Calculated properties

| Crystal | Symmetry | System | Method | Result | experiment |
|---|---|---|---|---|---|
| H2PdRb2 | No. 139 | - | r²SCAN | calculated density 3.92 g cm⁻³; energy relative to competing phases -26 meV/atom; cohesive energy of the solid 2.34 eV atom⁻¹ | - |
| zincblende AlP | - | - | r2SCAN+rVV10 | calculated density 2.35 g cm⁻³; energy relative to competing phases -561 meV/atom; cohesive energy of the solid 4.37 eV atom⁻¹ | density = 2.42 g/cm³, cohesive energy = 4.293 eV per atom |
| CoF3He | No. 127 | - | r2SCAN+U | calculated density 3.57 g cm⁻³; energy relative to competing phases 24 meV/atom | - |
| KRhSn | No. 198 | - | r²SCAN | calculated density 4.90 g cm⁻³; cohesive energy of the solid 3.28 eV atom⁻¹; D(EF) 0.384 per eV per atom | - |
| CaCe2Os3Si3 | No. 129 | - | r²SCAN | calculated density 8.80 g cm⁻³; D(EF) 0.80 per eV per atom | - |
| Cs2O3Th | No. 193 | - | r²SCAN | calculated density 6.43 g cm⁻³; energy relative to competing phases 111 meV/atom; cohesive energy of the solid 5.22 eV atom⁻¹ | Cs2O3Th (cubic): density = 6.349 g/cm³ (theoretical (X-ray) density) |
| Cr3F7 | No. 12 | - | r2SCAN+U | calculated density 3.67 g cm⁻³ | - |
| CsCl-type AuLi | No. 221 | - | PBE | calculated density 11.09 g cm⁻³; cohesive energy of the solid 2.87 eV atom⁻¹; D(EF) 0.24 per eV per atom | - |
| CoF6Mn2 | No. 2 | - | r2SCAN+U | calculated density 4.15 g cm⁻³; energy relative to competing phases 47 meV/atom | - |
| I6Rb2Sn | No. 128 | - | r²SCAN | calculated density 4.41 g cm⁻³; energy relative to competing phases -10 meV/atom; cohesive energy of the solid 2.39 eV atom⁻¹ | - |
| Ni8Y2Zn9 | No. 166 | - | r²SCAN | calculated density 7.90 g cm⁻³; energy relative to competing phases 79 meV/atom; cohesive energy of the solid 3.35 eV atom⁻¹; D(EF) 0.59 per eV per atom | - |
| BeF6Si | No. 225 | - | r²SCAN | calculated density 3.11 g cm⁻³; energy relative to competing phases 124 meV/atom; cohesive energy of the solid 5.02 eV atom⁻¹ | - |
| FOSb | No. 33 | - | r²SCAN | calculated density 4.85 g cm⁻³; cohesive energy of the solid 3.96 eV atom⁻¹ | - |
| Cl5O3PS | No. 1 | - | r2SCAN+rVV10 | calculated density 2.14 g cm⁻³; energy relative to competing phases 152 meV/atom; cohesive energy of the solid 3.09 eV atom⁻¹ | - |
| CLaO | No. 12 | - | r²SCAN | calculated density 5.34 g cm⁻³; energy relative to competing phases 34 meV/atom; cohesive energy of the solid 6.92 eV atom⁻¹ | - |
| K2CoP2 | Cmcm | - | r²SCAN | calculated density 2.70 g cm⁻³; energy relative to competing phases 76 meV/atom; cohesive energy of the solid 3.10 eV atom⁻¹; D(EF) 0.14 per eV per atom | - |
| Cl3CsZn | No. 62 | - | r2SCAN+rVV10 | calculated density 3.56 g cm⁻³; cohesive energy of the solid 3.15 eV atom⁻¹ | - |
| STa7 | No. 129 | spin polarisation off | r2SCAN+rVV10 | calculated density 15.35 g cm⁻³; cohesive energy of the solid 7.95 eV atom⁻¹; D(EF) 0.881 per eV per atom | - |
| Al2KO4Tl | No. 148 | - | r²SCAN | calculated density 5.15 g cm⁻³; cohesive energy of the solid 5.25 eV atom⁻¹ | - |
| CoO6OsTa | No. 102 | - | r²SCAN | calculated density 8.82 g cm⁻³; energy relative to competing phases 32 meV/atom; cohesive energy of the solid 6.11 eV atom⁻¹ | - |
| Al3Fe5O12 | No. 7 | - | r²SCAN | calculated density 4.58 g cm⁻³; energy relative to competing phases 71 meV/atom; cohesive energy of the solid 5.63 eV atom⁻¹ | - |
| InIrLa | No. 62 | - | r²SCAN | calculated density 10.65 g cm⁻³; cohesive energy of the solid 5.26 eV atom⁻¹; D(EF) 0.59 per eV per atom | - |
| BNiV | No. 63 | - | r²SCAN | calculated density 7.04 g cm⁻³; energy relative to competing phases 43 meV/atom; cohesive energy of the solid 5.75 eV atom⁻¹; D(EF) 0.61 per eV per atom | - |
| hexagonal AlCsF4 | No. 189 | - | PBE | calculated density 3.85 g cm⁻³; energy relative to competing phases 7 meV/atom; cohesive energy of the solid 4.80 eV atom⁻¹ | - |
| Mo4Te5Se3 | P3m1 | - | r2SCAN+rVV10 | calculated density 7.36 g cm⁻³; energy relative to competing phases 28 meV/atom; cohesive energy of the solid 4.17 eV atom⁻¹ | - |
| Mo5N5Na2O4 | No. 123 | - | PBE | calculated density 5.66 g cm⁻³; energy relative to competing phases 185 meV/atom; cohesive energy of the solid 5.46 eV atom⁻¹; D(EF) 0.39 per eV per atom | - |
| Si4H11Cl3 | P1 | - | r2SCAN+D4 | calculated density 1.29 g cm⁻³ | - |
| ZrPtH | P4/nmm | - | PBEsol | calculated density 12.22 g cm⁻³; D(EF) 0.30 per eV per atom | - |
| ClFSn | No. 62 | - | r2SCAN+rVV10 | calculated density 4.63 g cm⁻³; energy relative to competing phases 18 meV/atom; cohesive energy of the solid 3.73 eV atom⁻¹ | - |
| BaFe2O4 | I-4 | - | r2SCAN+U | calculated density 4.30 g cm⁻³; energy relative to competing phases 60 meV/atom | BaFe2O4 (hexagonal, P63/mmc): density = 4.78 g/cm³ (298 K, X-ray) |
| O2V(R) | - | - | r²SCAN | calculated density 4.72 g cm⁻³; energy relative to competing phases 14 meV/atom; cohesive energy of the solid 6.08 eV atom⁻¹; D(EF) 0.43 per eV per atom | density = 4.65 g/cm³ (C4 (rutile type)); VO2 (P21/c): cohesive energy = 5.96 eV per atom (heats of formation) |
| Bi2Te3 | C2/m | - | r2SCAN+rVV10 | calculated density 7.68 g cm⁻³; energy relative to competing phases 66 meV/atom; cohesive energy of the solid 2.72 eV atom⁻¹ | Bi2Te3 (R-3m): density = 7.7 g/cm³ (300 K), cohesive energy = 2.34 eV per atom (heats of formation) |